DFT-HSE06 predicts that the V(Hf)-V(O) complex in m-HfO2 (on O bonded to 3 Hf at 2.08 Å on average, magnetization 1 μB per cell at charge +1 and 0 μB per cell at charge 0) (remark: such values missed their lab check) has a PL FWHM (0 K, electron capture, initial charge +1) of 0.49 eV.
DFT-HSE06 gives Pt on Al's site in α-Al2O3 (R-3c) (net spin 1 μB at charge 0 and 2 μB at charge -1) (remark: such values missed their lab check) a PL FWHM (0 K, electron capture, initial charge 0) of 0.78 eV and a photoluminescence linewidth at 0 K for recombination of a valence-band hole with the defect in charge state -1 of 0.71 eV.
HISS predicts that B(C) in 3C-CSi (F-43m, no. 216) (net magnetization 2 μB (q = +1), 1 μB (q = 0)) (remark: such values missed their lab check) has a PL FWHM (0 K, electron capture, initial charge +1) of 0.47 eV.
HISS gives C(O) in monoclinic O2Zr (on O bonded to 3 Zr at 2.09 Å on average, magnetization 0 μB per cell at charge +4 and 1 μB per cell at charge +3) (remark: it has rearranged away from the named sites; the host also self-traps holes; such values missed their lab check) a photoluminescence linewidth at 0 K for recombination of a valence-band hole with the defect in charge state +3 of 0.62 eV.